{"compound": "Sr2Zn2As3", "space_group": "C2/m", "system": "(111) surface", "method": "r2SCAN meta-GGA", "surface energy γ [J/m²]": 0.6}
{"compound": "Sc₃SeS₃(100) slab", "space_group": "I4₁32", "method": "r2SCAN meta-GGA", "surface energy γ [J/m²]": 0.6}
{"compound": "orthorhombic Mo₂NiB₂(011) slab", "system": "NM calculation", "method": "GGA-PBEsol", "surface energy γ [J/m²]": 3.7}
{"compound": "Dy3SiS2", "space_group": "Immm", "system": "(001) surface", "method": "r2SCAN meta-GGA", "surface energy γ [J/m²]": 1.1}
{"compound": "Pd₂BiSb(202̄1) slab", "space_group": "P6̄m2", "method": "r2SCAN+rVV10", "surface energy γ [J/m²]": 0.9}
{"compound": "RbSbTe₂(011̄2) slab", "space_group": "R3̄m", "method": "r2SCAN+rVV10", "surface energy γ [J/m²]": 0.3}
{"compound": "PbSn₃(210) slab", "space_group": "P4̄m2", "method": "r2SCAN meta-GGA", "surface energy γ [J/m²]": 0.6}
{"compound": "Zr₂Co₃Si₅(010) slab", "space_group": "Ibam", "method": "r2SCAN meta-GGA", "surface energy γ [J/m²]": 1.8}
{"compound": "Cs3Bi2Cl6F3", "space_group": "P-3m1", "system": "(0001) surface", "method": "r2SCAN meta-GGA", "surface energy γ [J/m²]": 0.1}
{"compound": "In₅Bi₂Te(112) slab", "space_group": "I4/mcm", "method": "r2SCAN+rVV10", "surface energy γ [J/m²]": 0.5}
{"compound": "Fe₃CoAl(0001) slab", "space_group": "R3̄m", "method": "r2SCAN meta-GGA", "surface energy γ [J/m²]": 2.6}
{"compound": "Y₅Sn₄(001) slab", "space_group": "Pnma", "method": "r2SCAN meta-GGA", "surface energy γ [J/m²]": 1.1}